[r²SCAN] amorphous In-Zn oxide (In:Zn = 1:2), O atom (bonded to 2 In and 2 Zn; 3.61 Å from the defect) at interstitial H (charge -1; as a hydroxyl; nearest metals Zn at 2.2 Å, In at 2.5 Å, Zn at 2.5 Å, Zn at 2.6 Å and Zn at 2.7 Å) (remark: not checked against measurements; a learned potential made the glass; it may ionize in a larger cell; metals trap two of the electrons, and in HSE06 such forms are almost never as stable as charge +1; includes a lasting rearrangement of the glass; without the cell's charged background, about 0.2 eV higher per unit of positive charge; with the core hole its sign may differ): O 1s XPS binding energy shift (initial-state approximation) referenced to the mean of all O sites in the defect-free film = -0.61 eV, initial-state ΔBE(O 1s) vs. the same atom without the defect = -0.44 eV
[r²SCAN] amorphous InGaZnO_x (In/Ga/Zn molar ratio 1/4/1), O atom (bonded to 2 Ga and 1 Zn; 2.70 Å from the defect) at an O vacancy holding one H (charge -1; as H on metal; the missing O was bonded to 2 Ga and 1 Zn; nearest metals Ga at 1.3 Å, Ga at 1.7 Å, Zn at 2.1 Å, Ga at 3.0 Å and Ga at 3.5 Å) (remark: not checked against measurements; a learned potential made the glass; metals trap two of the electrons, and in HSE06 such forms are almost never as stable as charge +1; without the cell's charged background, about 0.2 eV higher per unit of positive charge; with the core hole its sign may differ): O 1s XPS binding energy shift (initial-state approximation) referenced to the mean of all O sites in the defect-free film = 0.35 eV, initial-state ΔBE(O 1s) vs. the same atom without the defect = 0.05 eV
[r²SCAN] amorphous InGaZnO_x (In/Ga/Zn molar ratio 4/1/1), O atom (bonded to 3 In and 1 Zn; 3.42 Å from the defect) at an O vacancy (charge 0; the missing O was bonded to 4 In; nearest metals In at 1.8 Å, In at 2.1 Å, In at 2.2 Å, In at 2.8 Å and In at 3.5 Å) (remark: not checked against measurements; a learned potential made the glass; includes a lasting rearrangement of the glass; with the core hole its sign may differ): O 1s XPS binding energy shift (initial-state approximation) referenced to the mean of all O sites in the defect-free film = -0.26 eV, initial-state ΔBE(O 1s) vs. the same atom without the defect = -0.12 eV
[r²SCAN] amorphous In-Zn oxide (In:Zn = 1:1), O atom (bonded to 1 In and 2 Zn; 1.90 Å from the defect) at interstitial H (charge +1; as a hydroxyl; nearest metals Zn at 2.3 Å, Zn at 2.3 Å, Zn at 2.6 Å, Zn at 2.9 Å and In at 3.0 Å) (remark: not checked against measurements; a learned potential made the glass; without the cell's charged background, about 0.2 eV higher per unit of positive charge; with the core hole its sign may differ): O 1s XPS binding energy shift (initial-state approximation) referenced to the mean of all O sites in the defect-free film = 0.07 eV, initial-state ΔBE(O 1s) vs. the same atom without the defect = 0.22 eV